According to r2SCAN, tetragonal CuAsSe4 [No. 109] has an electronic density of states near the Fermi level (within about 0.4 eV) of 0.684 states/eV per atom.